Calculated properties

Formula & System & Method & Remark & ΔE$_{ads}$ for the molecularly adsorbed state (negative = stable) [eV] \\
\hline
W(110) (clean surface) & tetrakis(ethylmethylamido)hafnium adsorbed on a full inhibitor layer of butylphosphonic acid (bound by BuPO3H2 → PC4H10O3* + ½ H2; 5.4 per nm²), 1.48 nm² cell & optB88-vdW//r2SCAN+rVV10 & not checked against measurements & -0.99 \\